Relaxed structures from a DFT study of Hf(NMe2)4 adsorbed on bare monoclinic ZrO2(001)

They can include metastable forms and reference structures, such as a clean host or a free molecule. Learned potentials proposed many of the starting structures, and made any amorphous part.

A slab (64 O and 32 Zr atoms), relaxed in r2SCAN+rVV10 with the first 24 atoms held:
96
Lattice="10.2553 0 0 0 10.4642 0 0 0 27" pbc="T T F"
O 4.068 3.734 5
O 9.196 3.734 5
O 4.068 8.966 5
O 9.196 8.966 5
O 1.314 1.067 5.239
O 6.441 1.067 5.239
O 1.314 6.299 5.239
O 6.441 6.299 5.239
Zr 2.827 5.001 5.897
Zr 7.954 5.001 5.897
Zr 2.827 10.233 5.897
Zr 7.954 10.233 5.897
Zr 0.121 2.426 6.085
Zr 5.249 2.426 6.085
Zr 0.121 7.658 6.085
Zr 5.249 7.658 6.085
O 1.55 3.726 6.686
O 6.678 3.726 6.686
O 1.55 8.959 6.686
O 6.678 8.959 6.686
O 3.697 1.302 6.989
O 8.825 1.302 6.989
O 3.697 6.534 6.989
O 8.825 6.534 6.989
O 3.954 3.99 7.613
O 9.082 3.99 7.613
O 3.966 9.224 7.573
O 9.093 9.224 7.573
O 0.928 1.58 7.987
O 6.055 1.58 7.987
O 0.927 6.804 7.968
O 6.055 6.804 7.968
Zr 2.497 2.833 8.508
Zr 7.624 2.833 8.509
Zr 2.523 8.038 8.473
Zr 7.651 8.038 8.473
Zr 4.808 0.218 8.811
Zr 9.936 0.218 8.811
Zr 4.822 5.455 8.821
Zr 9.95 5.455 8.821
O 1.236 9.394 9.324
O 6.363 9.393 9.324
O 1.231 4.162 9.36
O 6.358 4.162 9.36
O 3.264 6.508 9.703
O 8.392 6.508 9.703
O 3.235 1.292 9.764
O 8.363 1.292 9.764
O 3.659 9.096 10.116
O 8.787 9.096 10.116
O 3.595 3.839 10.239
O 8.723 3.839 10.239
O 0.464 1.008 10.701
O 5.591 1.008 10.701
O 0.556 6.281 10.659
O 5.684 6.281 10.659
Zr 2.129 10.205 11.088
Zr 7.257 10.205 11.088
Zr 2.1 4.996 11.151
Zr 7.227 4.996 11.151
Zr 4.332 2.351 11.547
Zr 9.46 2.351 11.547
Zr 4.513 7.736 11.471
Zr 9.641 7.736 11.471
O 0.644 3.757 12.03
O 5.772 3.757 12.03
O 0.982 8.885 12.027
O 6.109 8.886 12.027
O 3.017 6.54 12.313
O 8.145 6.54 12.313
O 2.662 1.296 12.436
O 7.79 1.296 12.436
O 3.439 9.212 12.71
O 8.567 9.212 12.71
O 3.055 3.977 12.911
O 8.183 3.977 12.912
O 0.241 6.923 13.408
O 5.369 6.923 13.408
O 5.071 1.558 13.456
O 10.199 1.558 13.456
Zr 2.018 7.922 13.77
Zr 7.146 7.922 13.77
Zr 1.405 2.936 13.885
Zr 6.532 2.936 13.885
Zr 4.14 5.44 13.977
Zr 9.267 5.44 13.977
Zr 3.427 0.41 14.15
Zr 8.554 0.41 14.15
O 0.347 4.252 14.855
O 5.474 4.252 14.855
O 2.151 9.512 14.919
O 7.279 9.512 14.919
O 2.881 6.531 14.956
O 8.009 6.53 14.956
O 2.59 1.888 15.076
O 7.718 1.888 15.076
